Computed values

ZrMnZn3Cu (space group R3m) / DFT (PBEsol) / bulk modulus: 130 GPa